DFT results

| compound | space group | method | result |
|---|---|---|---|
| Ba-Mn-Al-In compound Ba2Mn2Al5In | I4/mmm, tetragonal | r2SCAN | density 4.713 g/cm^3; average nearest-neighbor distance ⟨d_NN⟩ 2.596 angstrom; unit-cell edge length a 6.751 angstrom; unit-cell edge length c 9.808 angstrom; mean separation ⟨d⟩ between aluminum and its 2 closest neighbors 2.386 angstrom; mean separation ⟨d⟩ between indium and its 2 closest neighbors 2.526 angstrom |
| MoPt2Se4STe | P1 | r2SCAN+rVV10 | density 7.786 g/cm^3; average nearest-neighbor distance ⟨d_NN⟩ 2.440 angstrom; unit-cell edge length a 6.137 angstrom; cell length b 6.308 angstrom; unit-cell edge length c 6.395 angstrom; mean separation ⟨d⟩ between selenium and its 3 closest neighbors 2.554 angstrom |
| Ti-Nb-Co-Al compound TiNb3Co8Al4 | Pm-3m, cubic | PBEsol | density 7.476 g/cm^3; average nearest-neighbor distance ⟨d_NN⟩ 2.531 angstrom; unit-cell edge length a 5.860 angstrom; mean separation ⟨d⟩ between titanium and its 8 closest neighbors 2.524 angstrom; mean separation ⟨d⟩ between niobium and its 8 closest neighbors 2.542 angstrom |
| Co4Se5S3 | R3, rhombohedral | r2SCAN | density 6.613 g/cm^3; average nearest-neighbor distance ⟨d_NN⟩ 2.332 angstrom; unit-cell edge length a 8.042 angstrom; unit-cell edge length c 9.776 angstrom; mean separation ⟨d⟩ between sulfur and its 4 closest neighbors 2.336 angstrom; mean separation ⟨d⟩ between selenium and its 4 closest neighbors 2.398 angstrom |
| NbSn2Te4Se2 | C2/m, monoclinic | r2SCAN+D3(BJ) | density 6.286 g/cm^3; average nearest-neighbor distance ⟨d_NN⟩ 2.747 angstrom; unit-cell edge length a 14.36 angstrom; cell length b 3.881 angstrom; unit-cell edge length c 9.771 angstrom; lattice angle β of the conventional cell 104.3 ° |
| manganese iron germanide Mn3Fe2Ge3 | Fmmm, orthorhombic | PBEsol | density 8.992 g/cm^3; average nearest-neighbor distance ⟨d_NN⟩ 2.455 angstrom; unit-cell edge length a 5.650 angstrom; cell length b 8.033 angstrom; unit-cell edge length c 8.046 angstrom; mean separation ⟨d⟩ between manganese and its 8 closest neighbors 2.457 angstrom |
| SnSi3O8 | P3, trigonal | HSE06 | density 2.592 g/cm^3; average nearest-neighbor distance ⟨d_NN⟩ 1.633 angstrom; unit-cell edge length a 5.221 angstrom; unit-cell edge length c 8.981 angstrom; mean separation ⟨d⟩ between silicon and its 4 closest neighbors 1.610 angstrom; mean separation ⟨d⟩ between tin and its 4 closest neighbors 1.915 angstrom |
| SiGeBi6O14 | C2, monoclinic | r2SCAN | density 8.861 g/cm^3; average nearest-neighbor distance ⟨d_NN⟩ 2.043 angstrom; unit-cell edge length a 10.45 angstrom; cell length b 7.645 angstrom; unit-cell edge length c 7.409 angstrom; lattice angle β of the conventional cell 90.30 ° |
| TaNb5Te8 | Pm | r2SCAN | density 7.489 g/cm^3; average nearest-neighbor distance ⟨d_NN⟩ 2.804 angstrom; unit-cell edge length a 10.79 angstrom; cell length b 3.659 angstrom; unit-cell edge length c 10.80 angstrom; lattice angle β of the conventional cell 120.0 ° |
| Co2Au10In3Sn | Cm | PBEsol | density 15.41 g/cm^3; average nearest-neighbor distance ⟨d_NN⟩ 2.796 angstrom; unit-cell edge length a 10.00 angstrom; cell length b 9.235 angstrom; unit-cell edge length c 7.718 angstrom; lattice angle β of the conventional cell 129.5 ° |
| Cu2ZnSiS3Se | Ama2 | PBEsol | density 4.458 g/cm^3; average nearest-neighbor distance ⟨d_NN⟩ 2.229 angstrom; unit-cell edge length a 7.434 angstrom; cell length b 7.498 angstrom; unit-cell edge length c 10.58 angstrom; mean separation ⟨d⟩ between selenium and its 4 closest neighbors 2.366 angstrom |
| zirconium tungsten silicide Zr2WSi2 | P4/mbm, tetragonal | r2SCAN | density 8.240 g/cm^3; average nearest-neighbor distance ⟨d_NN⟩ 2.562 angstrom; unit-cell edge length a 6.699 angstrom; unit-cell edge length c 3.795 angstrom; mean separation ⟨d⟩ between zirconium and its 6 closest neighbors 2.751 angstrom |
| magnesium cadmium mercury selenide Mg3CdHg4Se8 | C2, monoclinic | PBEsol | density 6.768 g/cm^3; average nearest-neighbor distance ⟨d_NN⟩ 2.531 angstrom; unit-cell edge length a 26.38 angstrom; cell length b 4.334 angstrom; unit-cell edge length c 7.009 angstrom; lattice angle β of the conventional cell 97.26 ° |
| La3PS2 | C2/m | r2SCAN | density 5.390 g/cm^3; average nearest-neighbor distance ⟨d_NN⟩ 2.954 angstrom; unit-cell edge length a 7.281 angstrom; cell length b 12.62 angstrom; unit-cell edge length c 7.284 angstrom; lattice angle β of the conventional cell 109.5 ° |
| Cu2GeSeS2 | Cc, monoclinic | r2SCAN | density 4.919 g/cm^3; average nearest-neighbor distance ⟨d_NN⟩ 2.268 angstrom; unit-cell edge length a 6.552 angstrom; cell length b 11.41 angstrom; unit-cell edge length c 6.546 angstrom; lattice angle β of the conventional cell 108.9 ° |
| Ga2Al8P4Sb5As | C2, monoclinic | HSE06 | density 3.897 g/cm^3; average nearest-neighbor distance ⟨d_NN⟩ 2.479 angstrom; unit-cell edge length a 5.824 angstrom; cell length b 29.22 angstrom; unit-cell edge length c 5.823 angstrom; lattice angle β of the conventional cell 90.04 ° |
| Zr4Rh4Sb3As | P-43m, cubic | HSE06 | density 8.429 g/cm^3; average nearest-neighbor distance ⟨d_NN⟩ 2.678 angstrom; unit-cell edge length a 6.212 angstrom; mean separation ⟨d⟩ between antimony and its 4 closest neighbors 2.702 angstrom; mean separation ⟨d⟩ between arsenic and its 4 closest neighbors 2.655 angstrom |
| strontium indium gold nitride Sr2InAuN2 | P4mm, tetragonal | r2SCAN | density 7.353 g/cm^3; average nearest-neighbor distance ⟨d_NN⟩ 2.266 angstrom; avg. NN distance (In) 2.081 angstrom; avg. NN distance (Au) 2.106 angstrom |
| Pd-Cd-Ni compound Pd10CdNi | C2/m, monoclinic | r2SCAN | density 11.40 g/cm^3; average nearest-neighbor distance ⟨d_NN⟩ 2.710 angstrom; unit-cell edge length a 9.146 angstrom; cell length b 8.303 angstrom; unit-cell edge length c 4.807 angstrom; lattice angle β of the conventional cell 99.66 ° |
| GdMnSb2O8 | P2, monoclinic | PBEsol | density 6.700 g/cm^3; average nearest-neighbor distance ⟨d_NN⟩ 1.989 angstrom; unit-cell edge length a 4.977 angstrom; cell length b 5.612 angstrom; unit-cell edge length c 5.217 angstrom; lattice angle β of the conventional cell 96.85 ° |
| HfZrTi2Cu4Si8 | I4mm, tetragonal | r2SCAN | density 6.076 g/cm^3; average nearest-neighbor distance ⟨d_NN⟩ 2.504 angstrom; unit-cell edge length a 5.127 angstrom; unit-cell edge length c 17.55 angstrom; mean separation ⟨d⟩ between zirconium and its 12 closest neighbors 2.859 angstrom; mean separation ⟨d⟩ between hafnium and its 12 closest neighbors 2.856 angstrom |
| BaSr2Au3Zn6Ga3 | Fmm2, orthorhombic | r2SCAN | density 7.851 g/cm^3; average nearest-neighbor distance ⟨d_NN⟩ 2.734 angstrom; unit-cell edge length a 6.299 angstrom; cell length b 19.00 angstrom; unit-cell edge length c 10.64 angstrom; mean separation ⟨d⟩ between barium and its 18 closest neighbors 3.530 angstrom |
| La4SOSe4 | Amm2 | PBEsol | density 5.987 g/cm^3; average nearest-neighbor distance ⟨d_NN⟩ 2.724 angstrom; unit-cell edge length a 9.279 angstrom; cell length b 4.127 angstrom; unit-cell edge length c 13.32 angstrom; mean separation ⟨d⟩ between sulfur and its 4 closest neighbors 2.830 angstrom |
| Al3InGe4O14 | R-3m | HSE06 | density 5.654 g/cm^3; average nearest-neighbor distance ⟨d_NN⟩ 1.891 angstrom; unit-cell edge length a 6.712 angstrom; unit-cell edge length c 16.04 angstrom; mean separation ⟨d⟩ between indium and its 2 closest neighbors 2.208 angstrom; mean separation ⟨d⟩ between aluminum and its 2 closest neighbors 1.993 angstrom |
| Ta-V-Fe-Ir compound Ta2V4FeIr | Pm, monoclinic | r2SCAN | density 11.90 g/cm^3; average nearest-neighbor distance ⟨d_NN⟩ 2.461 angstrom; unit-cell edge length a 4.846 angstrom; cell length b 4.809 angstrom; unit-cell edge length c 4.871 angstrom; lattice angle β of the conventional cell 90.13 ° |
| Al2Ga3NP4 | C2, monoclinic | HSE06 | density 3.700 g/cm^3; average nearest-neighbor distance ⟨d_NN⟩ 2.150 angstrom; unit-cell edge length a 11.71 angstrom; cell length b 5.246 angstrom; unit-cell edge length c 8.274 angstrom; lattice angle β of the conventional cell 134.9 ° |
| Sc10SbAs7Se2 | Pm, monoclinic | r2SCAN | density 4.961 g/cm^3; average nearest-neighbor distance ⟨d_NN⟩ 2.707 angstrom; unit-cell edge length a 8.713 angstrom; cell length b 5.522 angstrom; unit-cell edge length c 8.723 angstrom; lattice angle β of the conventional cell 90.02 ° |
| nickel molybdenum aluminum boride Ni3MoAl2B4 | Cm, monoclinic | r2SCAN | density 6.255 g/cm^3; average nearest-neighbor distance ⟨d_NN⟩ 2.022 angstrom; unit-cell edge length a 5.900 angstrom; cell length b 5.647 angstrom; unit-cell edge length c 6.088 angstrom; lattice angle β of the conventional cell 104.9 ° |
| Fe-Pd-Co-Pt compound FePd4Co3Pt | Cm, monoclinic | PBEsol | density 12.00 g/cm^3; average nearest-neighbor distance ⟨d_NN⟩ 2.577 angstrom; unit-cell edge length a 8.306 angstrom; cell length b 3.776 angstrom; unit-cell edge length c 7.900 angstrom; lattice angle β of the conventional cell 107.5 ° |
| K5Li3O4 | P-43m | HSE06 | density 2.205 g/cm^3; average nearest-neighbor distance ⟨d_NN⟩ 2.549 angstrom; unit-cell edge length a 5.954 angstrom; mean separation ⟨d⟩ between lithium and its 4 closest neighbors 2.550 angstrom; mean separation ⟨d⟩ between potassium and its 4 closest neighbors 2.597 angstrom |
| CdHg4SeS4 | P1, triclinic | r2SCAN | density 6.983 g/cm^3; average nearest-neighbor distance ⟨d_NN⟩ 2.568 angstrom; unit-cell edge length a 5.979 angstrom; cell length b 7.315 angstrom; unit-cell edge length c 7.321 angstrom; mean separation ⟨d⟩ between selenium and its 4 closest neighbors 2.667 angstrom |
| Sn3S4Te2 | C2/m, monoclinic | rVV10 | density 4.928 g/cm^3; average nearest-neighbor distance ⟨d_NN⟩ 2.696 angstrom; unit-cell edge length a 14.70 angstrom; cell length b 3.885 angstrom; unit-cell edge length c 8.991 angstrom; lattice angle β of the conventional cell 104.0 ° |